First-principles data

crystal & space group & system & functional & remark & result \\
\hline
gas-phase HfCl$_3$⁺ production via e⁻ + HfCl$_3$(OSiH$_3$) → HfCl$_3$⁺ + SiH$_3$O + 2e⁻ & - & - & B2GP-PLYP-D3(BJ)//ωB97X-D3(BJ) & not checked against measurements & thermochemical threshold energy at 0 K 14.00 eV \\
intergranular Ta in bcc Mo (Σ19 (116)[1$\bar{1}$0] symmetric tilt boundary) & - & dopant on Mo site, 1.63 dopant atoms/nm² & LAK + Landauer transport & the same calculation in r2SCAN missed its lab check on pure metals' clean boundaries; may not be converged & specific resistance added to the clean boundary's -0.038 fΩ m²; specific resistance 0.859 fΩ m²; mean electron reflection probability 50.6 %; Landauer conductance per area 0.5887 ×10¹⁵ S/m² \\
amorphous InGaZnO$_4$ cooled from the melt at 3 K/ps & - & O atom (bonded to 1 In and 2 Zn; 3.83 Å from the defect) at interstitial H (charge -1; as a hydroxyl; nearest metals In at 2.5 Å, Zn at 2.6 Å, In at 2.6 Å, Ga at 2.8 Å and Zn at 2.8 Å) & LAK on r²SCAN geometries & such values missed their lab check; a learned potential made the glass; it may ionize in a larger cell; metals trap two of the electrons, and in HSE06 such forms are almost never as stable as charge +1 & quadrupole coupling C_Q of ¹⁷O 3.85 MHz \\
alpha-quartz SiO$_2$ & P3$_2$21, #154 & interstitial copper adjacent to a boron-on-silicon substitution, charge +1, spin 1/2, about C1 symmetry, nucleus: Si with 4 O at 1.60 to 1.66 Å, 3.4 Å from the atom with the most spin & PBEsol on HSE06 geometries & the isotropic part lacks core polarization & isotropic ²⁹Si hyperfine coupling a -7.81 MHz; axial ²⁹Si hyperfine coupling b (A∥ = a + 2b) -1.17 MHz \\
elementary step Al(CH$_3$)BrCl* → AlBrCl* + CH$_3$* on Al$_3$Sc(111) with mixed Al/Sc termination & - & - & RPBE//rev-vdW-DF2 & - & activation barrier from the adsorbed reactant 0.92 eV; energy of the transition state relative to the gas-phase reactant 0.01 eV \\
F adatom on Ru(0001) precovered with 9.8 F atoms per nm² & - & slab cell with a surface area of 1.02 nm² & rev-vdW-DF2 & - & net Bader charge on the adsorbate -0.54 e; work function change on adsorption 0.13 eV; highest harmonic wavenumber of the adsorbate 532 cm-1 \\
the transition state of the gas-phase abstraction Ti(N(CH3)2)4 + CH3 → Ti(CH3NCH2)(N(CH3)2)3 + CH4 & - & doublet path & ωB97X-D3(BJ) & - & magnitude of the imaginary frequency 1441 cm-1; total Hirshfeld charge on the first reactant's atoms 0.05 e; net spin population on the first reactant's atoms 0.44 \\
m-Hf$_{0.5}$Zr$_{0.5}$O$_2$ (space group P21/c) with substitutional V at 12.5% of cation sites and N at 6.25% of anion sites & - & no applied stress, one SQS realization with cell contents Hf$_{14}$Zr$_{14}$V$_4$O$_{60}$N$_4$ & HSE06 & - & mean static permittivity (at fixed strain) 19.8; lowest principal static permittivity (at fixed strain) 16.5; middle principal static permittivity (at fixed strain) 20.8; highest principal static permittivity (at fixed strain) 22.1 \\
gas-phase negative ion formation via e⁻ + PtOF$_2$ → PtF$_2$ + O⁻ & - & - & ωB97M-V//ωB97X-D3(BJ) & not checked against measurements & thermochemical threshold energy at 0 K 0.79 eV \\
the gas-phase ligand exchange RhCl(PF3)2 + Zn(C2H5)2 → Rh(C2H5)(PF3)2 + Zn(C2H5)Cl & - & - & ωB97M-V//ωB97X-D3(BJ) & not checked against measurements & activation enthalpy at 298 K (from separated reactants, singlet path) -73.3 kJ/mol \\
Be-doped rock-salt MgO (2 Be replacing Mg in 16 formula units) & - & one quasi-random cell, (001) film clamped to the lattice of VN, space group P1, pseudocubic axes a ≤ b & PBEsol & the same calculation in r2SCAN+rVV10 missed its lab check; r2SCAN+rVV10 missed a lab check of how strain shifts anatase's soft mode & soft-mode frequency along a 521 cm-1; soft-mode frequency along b 187 cm-1; soft-mode frequency along c 338 cm-1; soft-mode share of the ionic permittivity along a 0.07; soft-mode share of the ionic permittivity along b 0.11; soft-mode share of the ionic permittivity along c 0.16 \\
amorphous In-Ga-Zn oxide (In:Ga:Zn = 4:2:3) & - & In atom (bonded to 5 O; 3.82 Å from the defect) at an O vacancy holding one H (charge -1; as H on metal; the missing O was bonded to 2 In and 2 Zn; nearest metals Zn at 1.8 Å, Zn at 1.9 Å, In at 2.1 Å, In at 2.5 Å and Zn at 3.6 Å) & HSE06 on r²SCAN geometries & such values missed their lab check, which had only other elements; a learned potential made the glass; it may ionize in a larger cell; metals trap two of the electrons, and in HSE06 such forms are almost never as stable as charge +1 & quadrupole coupling C_Q of ¹¹⁵In 231 MHz \\
Be + Ba system (two neutral atoms in free space) & - & lowest state identified, atoms colliding head-on, vs. initial relative kinetic energy & scalar-relativistic PBE0 & not checked against measurements & distance of closest approach (at 1000 eV) 0.3844 Å; distance of closest approach (at 3000 eV) 0.2386 Å \\
the aqueous cleavage of the Ge-Si bond of Ge(SiH3)3-SiH3 (a cluster model of SiGe) by HF2⁻ & - & 3 further explicit waters, etchant at 1 mol/L, direct path with no adduct & ωB97M-V/SMD//B3LYP-D4 & this method missed its lab check; the change with temperature is unreliable; ωB97M-V's barriers for Ge and SiGe are far above those from measured etch rates & Gibbs energy barrier at 80 °C (largest rise from the reactants or any minimum reached first) 187.0 kJ/mol; log10 of the Eyring rate per bond in s⁻¹ (80 °C, 1 mol/L of etchant) -14.8 \\
HfO$_2$:Ce (Pca2₁, Ce on 6.25% of cation sites) & - & -2% biaxially strained (001) film, disorder represented by a single Hf$_{30}$Ce$_2$O$_{64}$ SQS, concerted polarization flip via Pbcm as the oxygens pass between cations from one side of their plane to the other & r²SCAN & the same calculation in r2SCAN+rVV10 missed its lab check; real films switch at far lower fields & intrinsic coercive field from the path's steepest slope (forward) 20.6 MV/cm; intrinsic coercive field from the path's steepest slope (backward) 20.5 MV/cm \\
gaseous InCl2(NH2) & - & name: amidodichloroindium & binary-encounter-Bethe (BEB) theory on Hartree-Fock orbitals with an ωB97M-V threshold & not checked against measurements & electron-impact ionization rate coefficient (Maxwellian electrons, kT = 2 eV) 2.2e-16 m³/s; electron-impact ionization rate coefficient (Maxwellian electrons, kT = 3 eV) 2.1e-15 m³/s; electron-impact ionization rate coefficient (Maxwellian electrons, kT = 5 eV) 1.5e-14 m³/s; electron-impact ionization rate coefficient (Maxwellian electrons, kT = 10 eV) 8.2e-14 m³/s \\
exchange reaction CoCl$_2$(g) + AlH$_3$(g) → CoHCl(g) + AlH$_2$Cl(g) & - & - & collision-limit rate theory on PW6B95-D3(BJ)//ωB97X-D3(BJ) & not checked against measurements; no saddle was found, and the real rate may be far lower; the pair may be trapped as a complex & log10 of an upper bound on the rate constant in cm³ molecule⁻¹ s⁻¹ (100 °C, high-pressure limit) -9.4; log10 of an upper bound on the rate constant in cm³ molecule⁻¹ s⁻¹ (200 °C, high-pressure limit) -9.3; log10 of an upper bound on the rate constant in cm³ molecule⁻¹ s⁻¹ (300 °C, high-pressure limit) -9.3; log10 of an upper bound on the rate constant in cm³ molecule⁻¹ s⁻¹ (400 °C, high-pressure limit) -9.2 \\
LuOs$_2$ & P6$_3$/mmc, #194 & (10$\bar{1}$1) single crystal, in-plane transport perpendicular to [$\bar{1}$2$\bar{1}$0], fully diffuse surface scattering (p = 0) & r²SCAN + a Boltzmann size-effect model & not checked against measurements; its bulk resistivity comes from a calculation that missed its lab check; the mean free path is too short for Boltzmann transport to be reliable & thin-film resistivity at 295 K (5 nm thick) 72.5 μΩ cm; thin-film resistivity at 295 K (10 nm thick) 67.3 μΩ cm; thin-film resistivity at 295 K (20 nm thick) 64.9 μΩ cm \\
tungstenite (WS$_2$) & P6$_3$/mmc, #194 & interstitial iron & r²SCAN+rVV10 & a lower state may be missing & unpaired electrons (charge +1) 3; unpaired electrons (charge 0) 2; unpaired electrons (charge -1) 1; unpaired electrons (charge -2) 0.0; local moment on the Fe atom (charge +1, in its PAW sphere) 2.46 μB; local moment on the Fe atom (charge 0, in its PAW sphere) 1.82 μB \\
Ba-substituted m-phase Hf$_{0.5}$Zr$_{0.5}$O$_2$ (P21/c) with a Ba cation fraction of 3.12% and a compensating O-vacancy fraction of 1.56% & - & in-plane cell vectors of the polar phase's (001) plane scaled by -3% biaxial strain, own orientation of lowest energy, one special quasi-random Zr$_{16}$Hf$_{15}$BaO$_{63}$ cell & r²SCAN & not checked against measurements & shortest edge of the pseudocubic cell 4.903 Å; middle edge of the pseudocubic cell 5.130 Å; longest edge of the pseudocubic cell 5.431 Å \\
amorphous InGaZnO_x (In/Ga/Zn molar ratio 2/2/1) & - & O atom (bonded to 2 In and 1 Zn; 3.12 Å from the defect) at interstitial H (charge -1; as a hydroxyl; nearest metals In at 2.5 Å, In at 2.7 Å, Ga at 2.8 Å, In at 2.8 Å and In at 2.9 Å) & LAK on r²SCAN geometries & such values missed their lab check; a learned potential made the glass; metals trap two of the electrons, and in HSE06 such forms are almost never as stable as charge +1 & quadrupole coupling C_Q of ¹⁷O 5.36 MHz \\
phosphorus-doped oxide (PSG) with 1 P per 8 Si (Si$_{32}$P$_4$O$_{74}$ cell) & - & reaction P-O + NH3 → P-NH2 + H-O of one molecule with one P-O bond, one site selected for a low-lying product, d(P–O) = 1.58 Å, ∠P–O–Si = 147°, attacked P with 4 O neighbors, leaving O with 1 P and 1 Si & rev-vdW-DF2 on r²SCAN+rVV10 geometries & barely checked against measurements; the glass is a bond-switching model; probably about 0.2 eV too low, to judge by coupled cluster on molecules; the highest of 2 saddles; the H passes by way of another atom; a higher saddle may lie on the way & transition-state energy (relative to the free gas and the empty glass) 1.09 eV \\
CuAl$_2$ & I4/mcm, #140 & randomly distributed H interstitials, mean over directions with stationary atoms, 11.9 defects for every 100 sites of the host lattice & PBEsol + Kubo-Greenwood & not checked against measurements & residual resistivity 20.3 μΩ cm; residual resistivity per defect concentration 1.7 μΩ cm per % of sites \\
otherwise H-saturated Ge(110) surface & - & band of the Ge-Si stretch of SiH2 bonded to C and Ge (one mode per cell) at the reacting site after the step SiH3CH3(g) → SiH2CH3* + H* (at two bonded surface atoms (bare Ge and bare Ge)), 1.4 nm² per periodic cell & PBEsol & the product may have lower forms & mean length of the stretching bonds 2.397 Å \\